Computed values

DFT (r2SCAN) gives Ga solute at the CSL-matched Cu(111)‖Ru(0001) interface (on the Cu site 3.2 Å from the interface, 1 solute atom per 0.72 nm², 13:12 surface cell match, 16.1° rotation, Ru strained by -2.7% and -2.7%) (remark: not checked against measurements; an idealized interface, with no sites tried inside the Ru) a segregation energy from a substitutional site in bulk Cu (negative if bound) of -0.02 eV.